DFT results

With PBEsol, we obtain for the (110) surface of MnCoGa (space group I4mm) (10.4 Å thick film) a mean density of states in a window of roughly ±0.2 eV centred on EF of 0.486 states/eV per atom, an electron spin polarization in an energy window around EF of 26.78 % and a maximum local spin moment of 3.314 μ_B.

Calculations on the (11-20) surface of Co2Pd2Ni3 (space group R3m) (5.1 Å thick film) with PBEsol (remark: doubtful) yield a mean density of states in a window of roughly ±0.2 eV centred on EF of 1.480 states/eV per atom.

With SG4, we obtain for Ag4ZnIn2 (space group C2/m) a mean density of states in a window of roughly ±0.2 eV centred on EF of 0.287 states/eV per atom.

With HSE06, we obtain for the (11-20) surface of MgV4AlC2 (space group P-6m2) (5.8 Å thick film) a mean density of states in a window of roughly ±0.2 eV centred on EF of 0.399 states/eV per atom.

Calculations on the (100) surface of BaIrNiAs2 (space group I-4m2) (10.0 Å film) with rev-vdW-DF2 yield a mean density of states in a window of roughly ±0.2 eV centred on EF of 0.678 states/eV per atom.

With r2SCAN+D3(BJ)-ATM, we obtain for the (0001) surface of Ag3CuIn3 (space group P63/mmc) (11.2 Å film) a mean density of states in a window of roughly ±0.2 eV centred on EF of 0.416 states/eV per atom.

Calculations on the (001) surface of Pd4Al (space group P213) (9.9 Å thick film) with LDA yield a mean density of states in a window of roughly ±0.2 eV centred on EF of 0.528 states/eV per atom.

Calculations on the (10-10) surface of Hf2VC3 (space group P-3m1) (8.2 Å thick film) with LDA yield a mean density of states in a window of roughly ±0.2 eV centred on EF of 0.475 states/eV per atom.

With r2SCAN, we obtain for Zr4Zn3Al (space group P4/mmm) a mean density of states in a window of roughly ±0.2 eV centred on EF of 0.628 states/eV per atom.

Calculations on the (10-10) surface of SrAu4CuGa2 (space group R-3m) (6.3 Å thick film) with BEEF-vdW yield a mean density of states in a window of roughly ±0.2 eV centred on EF of 0.450 states/eV per atom.

With r2SCAN+SOC, we obtain for the (110) surface of ZrIr2Zn (space group Fm-3m) (6.6 Å thick film) (remark: doubtful) a mean density of states in a window of roughly ±0.2 eV centred on EF of 0.590 states/eV per atom.

Calculations on the (110) surface of Mn4FePtNi4 (space group P4mm) (6.1 Å thick film) with PBEsol yield a mean density of states in a window of roughly ±0.2 eV centred on EF of 0.978 states/eV per atom, an electron spin polarization in an energy window around EF of -18.83 % and a maximum local spin moment of 3.690 μ_B.